Computed values

With PBEsol, we obtain for Ti2RuFe (space group #123) a ρ_calc of 7.858 g/cm3, a mean nearest-neighbour distance of 2.576 Å, a length of lattice vector a of 2.991 Å, a length of lattice vector c of 5.967 Å and a ⟨dNN⟩ (Ti site, 14-fold coordination) of 2.760 Å.
With PBEsol, we obtain for Al2SeS (space group Pmn21) a ρ_calc of 2.828 g/cm3, a mean nearest-neighbour distance of 2.367 Å, a length of lattice vector a of 3.698 Å, a b-axis length of 9.390 Å, a length of lattice vector c of 5.580 Å and a ⟨dNN⟩ (Al site, 4-fold coordination) of 2.424 Å.
With r²SCAN+rVV10, we obtain for ZrSi2C3 (space group P3m1) a ρ_calc of 4.450 g/cm3, a mean nearest-neighbour distance of 1.870 Å, a length of lattice vector a of 2.912 Å, a length of lattice vector c of 9.324 Å and an average Zr-site bond length (first coordination sphere) of 2.267 Å.
With PBEsol, we obtain for Hg2AsF (space group #156) a ρ_calc of 9.026 g/cm3, a mean nearest-neighbour distance of 2.484 Å, a length of lattice vector a of 4.069 Å, a length of lattice vector c of 6.354 Å and an average F-site bond length (first coordination sphere) of 2.277 Å.
In the lab, Ni3Si (cubic, Pm-3m) shows a density of 7.87 g/cm³ (calculated from X-ray lattice constants). Calculations on Ni3Si (space group #225) with PBEsol yield a ρ_calc of 8.106 g/cm3, a mean nearest-neighbour distance of 2.386 Å, a length of lattice vector a of 5.510 Å and a ⟨dNN⟩ (Ni site, 8-fold coordination) of 2.386 Å.
Calculations on VMoSe5 (space group #107) with PBE yield a ρ_calc of 3.555 g/cm3, a mean nearest-neighbour distance of 2.344 Å, a length of lattice vector a of 6.585 Å, a length of lattice vector c of 11.67 Å and a ⟨dNN⟩ (Se site, 2-fold coordination) of 2.387 Å.
In the lab, NaVS2 (R-3m) shows a = 3.57, c = 19.65 Å (α-NaFeO2 type, hexagonal axes). With PBEsol, we obtain for O3-type NaVS2 (remark: not the ground state) a ρ_calc of 3.280 g/cm3, a mean nearest-neighbour distance of 2.520 Å, a length of lattice vector a of 3.526 Å, a length of lattice vector c of 19.48 Å and a ⟨dNN⟩ (V site, 6-fold coordination) of 2.426 Å.
In the lab, PbSnS2 (teallite, Pnma) shows a density of 6.36 g/cm³. With rev-vdW-DF2, we obtain for PbSnS2 (space group R-3m) a ρ_calc of 6.344 g/cm3, a mean nearest-neighbour distance of 2.929 Å, a length of lattice vector a of 4.163 Å, a length of lattice vector c of 20.40 Å and a minimum Pb–neighbor distance d_min of 2.976 Å.
Calculations on HfWN2 (space group #123) with PBE yield a ρ_calc of 14.80 g/cm3, a mean nearest-neighbour distance of 2.219 Å, a length of lattice vector a of 3.138 Å, a length of lattice vector c of 4.447 Å and a ⟨dNN⟩ (W site, 6-fold coordination) of 2.220 Å.
Calculations on Ti2MoW3Al10 (space group #99) with LDA yield a ρ_calc of 7.123 g/cm3, a mean nearest-neighbour distance of 2.683 Å, a length of lattice vector a of 3.793 Å, a length of lattice vector c of 16.41 Å and a ⟨dNN⟩ (Mo site, 12-fold coordination) of 2.768 Å.
Measurements on unstrained MgO (Fm-3m) find a density of 3.5 g/cm³ (theoretical density). Calculations on MgO (space group Fm-3m) (-1.5% uniaxial strain along [110]) with PBE yield a ρ_calc of 3.529 g/cm3, a mean nearest-neighbour distance of 2.108 Å, a min. O–1NN distance of 2.108 Å, a maximum distance from O to its first-shell neighbors of 2.134 Å and an average transverse strain of 0.271 %.
With PBEsol, we obtain for C3GeSi6 (space group R3m) a ρ_calc of 3.329 g/cm3, a mean nearest-neighbour distance of 1.963 Å, a length of lattice vector a of 3.316 Å, a length of lattice vector c of 43.56 Å and a ⟨dNN⟩ (C site, 4-fold coordination) of 1.977 Å.
In experiments on Ni (bcc, Im-3m), a = 2.82 Å (film, for GaAs(001), epitaxial on GaAs(001), grown at 170 K). In experiments on Ni (fcc, Fm-3m), the density is 8.9 g/cm³ (298 K). Calculations on Ni (space group Im-3m) with PBEsol yield a ρ_calc of 9.332 g/cm3, a mean nearest-neighbour distance of 2.385 Å, a length of lattice vector a of 2.754 Å and a ⟨dNN⟩ (Ni site, 8-fold coordination) of 2.385 Å.
As measured, HfSe2 (P-3m1) has a density of 7.46 g/cm³. With PBE+D3(BJ), we obtain for HfSe2 (space group #205) a ρ_calc of 7.973 g/cm3, a mean nearest-neighbour distance of 2.680 Å, a length of lattice vector a of 6.544 Å and a minimum Hf–neighbor distance d_min of 2.680 Å.
Experiment gives Pt3Ga7 (Im-3m) a = 8.799 Å (Ir3Sn7 type (D8f)). With r2SCAN, we obtain for Pt3Ga7 (space group #229) a ρ_calc of 10.47 g/cm3, a mean nearest-neighbour distance of 2.580 Å, a length of lattice vector a of 8.798 Å and an average Ga-site bond length (first coordination sphere) of 2.681 Å.
Experimentally, ZnIn2Se4 (defect chalcopyrite, I-4) has a density of 5.44 g/cm³. With PBEsol, we obtain for ZnIn2Se4 (space group #40) a ρ_calc of 5.488 g/cm3, a mean nearest-neighbour distance of 2.515 Å, a length of lattice vector a of 8.033 Å, a b-axis length of 8.017 Å and a length of lattice vector c of 11.48 Å.
Calculations on HfPbCSn (space group #156) with PBEsol yield a ρ_calc of 10.16 g/cm3, a mean nearest-neighbour distance of 2.442 Å, a length of lattice vector a of 3.406 Å, a length of lattice vector c of 16.80 Å and a ⟨dNN⟩ (Hf site, 4-fold coordination) of 3.078 Å.
Calculations on Nb2WCN2 (space group #46) with PBE yield a ρ_calc of 10.46 g/cm3, a mean nearest-neighbour distance of 2.210 Å, a length of lattice vector a of 5.739 Å, a b-axis length of 8.857 Å and a length of lattice vector c of 5.116 Å.
In the lab, SrGa2 (P6/mmm) shows a = 4.344, c = 4.732 Å (AlB2 type). Calculations on SrGa2 (space group #191) with PBEsol yield a ρ_calc of 5.029 g/cm3, a mean nearest-neighbour distance of 2.789 Å, a length of lattice vector a of 4.289 Å, a length of lattice vector c of 4.707 Å and a ⟨dNN⟩ (Sr site, 12-fold coordination) of 3.416 Å.
With PBEsol, we obtain for Sr2TiTaO6 (space group #123) a ρ_calc of 6.646 g/cm3, a mean nearest-neighbour distance of 2.126 Å, a length of lattice vector a of 3.967 Å, a length of lattice vector c of 7.938 Å and a ⟨dNN⟩ (Ta site, 6-fold coordination) of 1.984 Å.
Calculations on YAlGa2N4 (space group #6) with PBE yield a ρ_calc of 4.971 g/cm3, a mean nearest-neighbour distance of 1.961 Å, a length of lattice vector a of 5.349 Å, a b-axis length of 3.336 Å, a length of lattice vector c of 5.829 Å and a conventional unit cell angle β of 91.05 degrees.
Calculations on PtNi4Si5 (space group P4/mmm) with PBEsol yield a ρ_calc of 8.097 g/cm3, a mean nearest-neighbour distance of 2.456 Å, a length of lattice vector a of 2.826 Å, a length of lattice vector c of 14.65 Å and an average Si-site bond length (first coordination sphere) of 2.549 Å.
With PBEsol, we obtain for 2H-SiGe a ρ_calc of 3.903 g/cm3, a mean nearest-neighbour distance of 2.401 Å, a length of lattice vector a of 3.913 Å, a length of lattice vector c of 6.461 Å and a minimum Si–neighbor distance d_min of 2.401 Å.
Calculations on YSc3AlN5 (space group #107) with PBEsol yield a ρ_calc of 4.665 g/cm3, a mean nearest-neighbour distance of 2.121 Å, a length of lattice vector a of 3.209 Å, a length of lattice vector c of 22.18 Å and a ⟨dNN⟩ (Al site, 6-fold coordination) of 2.185 Å.